Computed values

low-density non-crystalline SiO$_{2}$, one Kr atom by transition-state theory on rev-vdW-DF2 on r²SCAN+rVV10 geometries (remark: not checked against measurements; the glass is a bond-switching model; may hold only below about 10^5 Pa; uncertain by an order of magnitude or more; a real film may be far more permeable) → log10 of the permeability in mol/(m s Pa) (dilute gas, 25 °C, median over 5 cells) -18.2
columnar-ordered Sc-substituted wurtzite AlN (Sc on 41.7% of cation sites, filled columns parallel to the c axis), Al$_{28}$Sc$_{20}$N$_{48}$ cell at its equilibrium lattice parameters by HSE06 on r²SCAN+rVV10 geometries (remark: this method missed its lab check) → calculated band gap (counting any defect levels) 4.2 eV
non-crystalline Si$_{3}$N$_{4}$ with 4.3 surface NH$_{2}$ and 4.3 surface NH per square nanometer, reaction [C5H7O2]* + Hf(OiPr)4 → OiPr* + [C5H7O2]Hf(OiPr)3 (Hf(OiPr)4 = tetraisopropoxohafnium) at a full inhibitor layer of acetylacetone (enol) (bound by Hacac + NH2* → C5H7O2* + NH3; 3.4 per nm²), less one molecule per cell,, 1.16 nm² supercell, gas pressure 10 Pa by transition-state theory on rev-vdW-DF2//r²SCAN+rVV10 (remark: not checked against measurements; crowded by its periodic images; its edge-sharing tetrahedra may be unusually reactive; one patch of a glass that a learned potential made; the slab has a lower form; with estimated vibrations) → log10 of the net rate per site in s⁻¹, ignoring competing reactions (150 °C) -28.9, log10 of the net rate per site in s⁻¹, ignoring competing reactions (250 °C) -24.6, log10 of the net rate per site in s⁻¹, ignoring competing reactions (350 °C) -21.6
AlN(0001) with 75% of the surface Al atoms terminated by NH$_{2}$ and 25% by NH$_{3}$, after replacement of 9.0 NH$_{2}$/nm² with Br, removal of one surface atom as AlBr3(g), 1.00 nm² supercell by rev-vdW-DF2//r²SCAN+rVV10 (remark: not checked against measurements; a rebuilt layer, which a real surface needn't reach; an upper bound; the polar slab has an unscreened field) → removal energy (at the easiest site found, with any ligands taken from the surface) 0.80 eV
gas-phase abstraction Ru(cymene)(tmm) + CH3 → Ru(cyclo[C(C(CH3)2)CHCHC(CH3)CHCH])(tmm) + CH4, cymene: p-cymene, tmm: trimethylenemethane by transition-state theory with Eckart tunneling on ωB97M-V//ωB97X-D3(BJ) (remark: not checked against measurements) → log10 of the reaction probability per collision (100 °C, high-pressure limit) -8.3, log10 of the reaction probability per collision (200 °C, high-pressure limit) -7.6, log10 of the reaction probability per collision (300 °C, high-pressure limit) -7.0, log10 of the reaction probability per collision (400 °C, high-pressure limit) -6.6
reaction RuF* → Ru* + F* on Ru(0001) precovered with 7.9 SiF per nm², supercell area of 1.02 nm² by harmonic transition-state theory on RPBE//rev-vdW-DF2 (remark: the layer rearranges into a lower form than its reference; the layer has a lower arrangement that the search missed; the barrier may be too high, as the path starts above the reactants' lowest state; counts from the reactant's rearranged layer; the top may be too high, as its layer is in a higher form than the reactant's; the search may have missed a lower arrangement of the layer; a lower path, on which other bonds change too, may exist) → log10 of the forward rate constant in s⁻¹ (200 °C) -7.9, log10 of the forward rate constant in s⁻¹ (300 °C) -4.3, log10 of the forward rate constant in s⁻¹ (400 °C) -1.8
bare Co(0001), ordered monolayer of the phosphonic acid C12H27O3P (R-PO(OH)2 → RPO3* + H2, R = dodecyl), 3.81 molecules per nm², 1 per cell by BEEF-vdW on rev-vdW-DF2 geometries (remark: not checked against measurements; uncertain by about 0.2 μB) → change in the ferromagnetic slab's spin moment on coating 0.3 μB per molecule
gas-phase elimination of the SiH$_{3}$⁻ anion from BH$_{2}$(SiH$_{3}$)⁻ to leave BH$_{2}$ by ωB97M-V//ωB97X-D3(BJ) (remark: not checked against measurements) → dissociation energy at 0 K 3.06 eV
nitrided SiO2 on Si(110), Si dangling bond (backed by three O) (charge +1; 5.7 Å into the amorphous SiO2 from the interface; nearest its centre are Si at 0.0 Å, O at 1.5 Å and O at 1.5 Å) in a stack by PBEsol on HSE06 geometries (remark: atoms' shifts narrowly missed their lab check; one small model of the interface) → initial-state Si 2p binding-energy shift caused by the defect (one atom 0.0 Å from the defect's centre) 2.99 eV, initial-state O 1s binding-energy shift caused by the defect (one atom 1.5 Å from the defect's centre, the lower in value of 2 sorts there) 2.15 eV, initial-state O 1s binding-energy shift caused by the defect (one atom 1.5 Å from the defect's centre, the higher in value of 2 sorts there) 2.24 eV, initial-state O 1s binding-energy shift caused by the defect (one atom 1.6 Å from the defect's centre) 2.33 eV, initial-state Si 2p binding-energy shift caused by the defect (one atom 3.1 Å from the defect's centre, the lower in value of 2 sorts there) 1.11 eV, initial-state Si 2p binding-energy shift caused by the defect (one atom 3.1 Å from the defect's centre, the higher in value of 2 sorts there) 1.17 eV
pristine W(110), reaction C5HF6O2* + H2O → Hhfac + OH* at a full inhibitor layer of hexafluoroacetylacetone (enol) (bound by Hhfac → C5HO2F6* + ½ H2; 2.0 per nm²), surface cell area 1.48 nm² by r²SCAN+rVV10 → H-O distance at the transition state (a bond that the reaction forms) 1.09 Å, O-H distance at the transition state (a bond that the reaction breaks) 1.42 Å, O-W distance at the transition state (a bond that the reaction breaks, shortest of 4) 2.13 Å, O-W distance at the transition state (a bond that the reaction breaks, longest of 4) 2.25 Å, C-W distance at the transition state (a bond that the reaction breaks, shortest of 4) 2.18 Å, C-W distance at the transition state (a bond that the reaction breaks, longest of 4) 2.50 Å
amorphous InGaZnO4 of low density (5.24 g/cm³), Zn atom (bonded to 4 O; 2.76 Å from the defect) at an O vacancy (charge 0; the missing O was bonded to 3 In and 1 Zn; nearest metals In at 1.5 Å, In at 2.0 Å, Zn at 2.8 Å, In at 2.8 Å and In at 3.3 Å) by HSE06 on r²SCAN geometries (remark: such values missed their lab check; a learned potential made the glass) → quadrupole coupling C_Q of ⁶⁷Zn 27.4 MHz
reaction NCl$_{2}$(g) → NCl(g) + Cl(g) by CCSD(T)//ωB97X-D3(BJ) (remark: not checked against measurements) → bond dissociation energy at 0 K 1.88 eV